First-principles data

Hf₃Zn₃N (space group Fd3̄m), lead atom occupying a hafnium lattice site (Pb_Hf), on 1 of 12 sublattice sites by vdW-DF (remark: doubtful: it includes the strain energy of another functional's geometry) => substitution energy 3.38 eV
NpTe (space group Pm-3m), (110) surface, 7.8 Å film by r²SCAN => net magnetic moment 2.43 μB per atom
BaMnFeAs₂ (100) surface (space group I4̄m2), 7.9 Å slab by r²SCAN (remark: doubtful) => density of states within about 0.2 eV of the Fermi level 0.515 states/eV per atom, spin polarisation near the Fermi level 36.18 %
YIrPtSi₂ (space group P4/nmm) by r²SCAN => lattice constant a 4.108 Å, lattice constant c 9.940 Å, density 10.54 g/cm³, mean distance to the nearest neighbour 2.559 Å, shortest distance between two atoms 2.410 Å
TiNb₅C₃ (space group R3) by r²SCAN+D3(BJ)+SOC => density of states within about 0.4 eV of the Fermi level 0.546 states/eV per atom
Ag₃Cu₄ (space group R3), iron atom occupying a copper lattice site (Fe_Cu) (site 1 of 2), on 1 of 16 sublattice sites by PBEsol => substitution energy 0.84 eV
Ba₂InTe₄ (space group P2₁/m) by r²SCAN+SOC => calculated band gap 0.00 eV
Sc₄Ir₃Ag (space group R3̄m) by PBEsol => lowest optical phonon at the zone centre (negative if imaginary) 83.08 cm⁻¹
Hf2Ni4ZnIn (space group P-3m1) by HSE06 (remark: doubtful: it includes the strain energy of another functional's geometry) => formation energy -0.39 eV per atom
SnHgS₂ (112̄0) surface (space group P3̄m1), 7.3 Å slab by PBEsol => surface energy 0.34 J/m²
NbW₃Mo₆ (010) surface (space group P2₁/m), 8.9 Å slab by SevenNet-l3i5 (machine-learned potential) => surface energy 2.77 J/m²
In3Al2Sb5 (space group I-4m2), neutral Sb vacancy (next to 2 Al and 2 In), 30-atom cell by PBEsol => calculated gap between filled and empty levels 0.000 eV
Ti3VO8 (space group Immm) by r²SCAN-L (remark: doubtful: the gap is so narrow that the bands may be crossed or inverted) => calculated band gap 0.05 eV
Ba₂LaFe₃O₉ (space group P3̄m1), neutral lanthanum antisite on the barium site (La_Ba), 45-atom supercell, referenced to the pure elements by r²SCAN => formation energy -2.77 eV
VNi2Zn (space group P4/mmm), (110) surface, 7.2 Å film by HSE06 (remark: doubtful: it includes the strain energy of another functional's geometry) => surface energy 2.22 J/m²
Ba2RuFeO6 (space group Fm-3m), Ir substituting for Fe, 1 in 4 by PBEsol (remark: not the ground state) => spin polarisation near the Fermi level 33.41 %, largest spin moment on one atom 3.517 μB
Ga3AlN2P2 (space group P1), neutral Ga-on-P antisite (site 2 of 4), 32-atom cell, from the pure elements by PBEsol (remark: doubtful: it relaxed to a cell whose proportions differ from the given one's by over 8%) => formation energy 2.56 eV
TiPd, thin (100)-oriented layer, thickness ~11 Å, Ni replacing the outermost Pd atoms by optB88-vdW => work function 4.26 eV
δ′-Ti2N (space group I41/amd) by optB88-vdW => density of states within about 0.4 eV of the Fermi level 0.515 states/eV per atom
RuCoNiAl (space group I-4m2), (100) surface, 7.2 Å film by HSE06 (remark: doubtful) => work function 4.46 eV
Sr₅Nb₃VO₁₅ (space group P3m1) by PET-OMAD-S (machine-learned potential) => highest zone-centre vibration of the computed cell 860.8 cm⁻¹
GeSi4 (space group I41/amd), Sn substituting for Ge, 1 in 10 by r²SCAN => substitution energy 0.58 eV
SnGe₄Te₅ (010) surface (space group Cm), 6.3 Å slab by PET-OMat-S (machine-learned potential) => surface energy 0.35 J/m²
InGeTe₃ (space group R3̄), two-dimensional structure, 2-layer slab by HSEsol => electron affinity 4.33 eV
AgZnPS4 (space group I-4) by r²SCAN => lattice constant a 5.784 Å, lattice constant c 9.271 Å, density 3.560 g/cm³, mean distance to the nearest neighbour 2.161 Å, shortest distance between two atoms 2.051 Å [measured: AgZnPS4 (orthorhombic, Pna21): density 3.829 g/cm³ (calculated from X-ray cell)]
Cs₂IrOCl₅ (space group Cmcm), neutral chlorine interstitial (Clᵢ), periodic cell with 36 atoms by PBEsol => largest shift of a host atom 0.374 Å
MnNi₂Zn (110) surface (space group Fm3̄m), 4.0 Å slab by r²SCAN => mean distance to the nearest neighbour 2.453 Å, distance between the film's outermost nuclei 2.588 Å, shortest distance between two atoms 2.450 Å
YHfNi (101) surface (space group P4/nmm), 14.6 Å slab by MACE-MPA-0 (machine-learned potential) => surface energy 1.43 J/m²
alpha-PbO2-type SnO2 (space group Pbcn), Ag substituting for Sn, 1 in 8 by BLYP => net spin moment of the cell 1 μB, largest spin moment on one atom 0.307 μB
La₂Ag₃Cu₂ (space group C2/m), gold atom occupying a silver lattice site (Au_Ag) (11-fold site), on 1 of 12 sublattice sites by r²SCAN+SOC => density of states within about 0.4 eV of the Fermi level 0.588 states/eV per atom
In₄GaAl₃N₈ (space group Pm), scandium atom occupying an indium lattice site (Sc_In) (site 2 of 4), on 1 of 8 sublattice sites by HSE06 => calculated widest gap near the Fermi level 2.372 eV, calculated gap between filled and empty levels 2.372 eV
Bi₂Sb₂STe₅ (space group P2/m), two-dimensional structure, 2-layer slab by r²SCAN+D3(BJ) => cleavage energy 0.33 J/m²